Calculated properties

Cu4Ga3AlSe8 (P1, #1) was studied in r2SCAN, where its maximum thickness-shear electromechanical coupling coefficient k² equals 0.0 %, its maximum e_31,f equals 0.02 C/m² and its energy harvesting figure of merit in the optimum orientation equals 0.01 GPa.
TmHg (Pm-3m) was studied in r2SCAN, where its one-dimensional rms displacement of Tm atoms at 0 K equals 0.037 Å and its one-dimensional rms displacement of Hg atoms at 0 K equals 0.041 Å.
Within r2SCAN, Nb4GaC3 (P6_3/mmc, #194) is found to have an upper limit of the phonon spectrum of 658 cm^-1, a mean vibrational frequency of 345 cm^-1, a Debye temperature θ_D from the average phonon frequency of 662 K, a largest gap in the vibrational density of states (VDOS) of 213 cm^-1, a zero-point vibrational energy (ZPVE) of 64.2 meV per atom and a specific heat capacity at constant volume c_V (T = 298 K) of 0.323 J/g·K.
Electrons in SnBS3 (P21/c) was studied in HSE06 with spin–orbit coupling, where its S (300 K, doping 1e+18 cm⁻³) equals -491 uV/K, its S (300 K, doping 1e+19 cm⁻³) equals -296 uV/K, its S (300 K, doping 1e+20 cm⁻³) equals -123 uV/K and its S (300 K, doping 1e+21 cm⁻³) equals -40 uV/K.
Within r2SCAN, nickel subsulphide (Ni3S2) (R32, #155) is found to have a shortest Ni–S bond length of 2.24 Å.
Within r2SCAN, alpha-zinc pyrovanadate is found to have a linear thermal expansion coefficient α_a at room temperature of 1.0 ppm/°C, an α_b (300 K) of 5.4 ppm/°C and a c-axis CTE at room temperature of 1.7 ppm/°C.
Within r2SCAN, Zr3Pd4Bi2Sb2 (I-42m, #121) is found to have an elastic constant C11 of 150 GPa, an elastic constant C12 of 84.2 GPa, an elastic constant C13 of 83.5 GPa, an elastic constant C33 of 152 GPa, an elastic constant C44 of 47.1 GPa and an elastic constant C66 of 52.9 GPa.
Within r2SCAN, Sr2Ag(BO3)2 (C2/m, #12) is found to have a u_rms(B) along a at 298 K of 0.111 Å, a square root of the b-axis mean-square displacement of B at 298 K of 0.076 Å, a 298 K rms displacement ⟨u_c²⟩^(1/2) of boron atoms of 0.085 Å, a u_rms(O) along a at 298 K of 0.128 Å, a square root of the b-axis mean-square displacement of O at 298 K of 0.095 Å and a 298 K rms displacement ⟨u_c²⟩^(1/2) of oxygen atoms of 0.111 Å.
Within r2SCAN, Mg9Si5 (P6_3/m, #176) (T/K = 300) is found to have a median MFP of heat-carrying phonons of 21 nm, a median group velocity of heat-carrying phonons of 4.2 km s⁻¹ and a median phonon lifetime (heat-carrying modes) of 4.1 ps.
Within HSE06, the Sr 3d5/2 level in Sr3AlAs3 (Cmce, #64) is found to have an E_B measured from E_VBM of 131.81 eV.
alpha-nickel diphosphate (P2_1/c, #14) (T/K = 300) was studied in r2SCAN+U, where its κ_L along a in a single 100 nm grain equals 4.1 W/(m K), its intragrain lattice thermal conductivity along b for a grain size of 100 nm equals 3.3 W/(m K) and its lattice thermal conductivity along the c axis within a single 100 nm grain equals 3.7 W/(m K).
Within r2SCAN, NiTi2S4 (C2/m, #12) is found to have an average self-force constant of Ni of 66 N/m, an average self-force constant of Ti of 132 N/m and an average self-force constant of S of 152 N/m.
Y2P4O13 (C222_1, #20) (T/K = 300) was studied in r2SCAN, where its phonon frequency below which 50% of the heat is carried equals 50 cm^-1 and its phonon frequency below which 90% of the heat is carried equals 190 cm^-1.
Within r2SCAN with spin–orbit coupling, negative charge carriers (e⁻) in Sm4N2S3 (C2/m, #12) is found to have a S (300 K, doping 1e+18 cm⁻³) of -579 uV/K, a S (300 K, doping 1e+19 cm⁻³) of -381 uV/K, a S (300 K, doping 1e+20 cm⁻³) of -190 uV/K and a S (300 K, doping 1e+21 cm⁻³) of -31 uV/K.
Within r2SCAN, Sr2Cu2TeSeF2 (P4mm) is found to have a volume of 19.4 Å³ per atom.
Within r2SCAN, Y2AgAuO4 (P-6m2, #187) (T/K = 300) is found to have a median MFP of heat-carrying phonons of 72 nm, a median group velocity of heat-carrying phonons of 2.7 km s⁻¹ and a median phonon lifetime (heat-carrying modes) of 29 ps.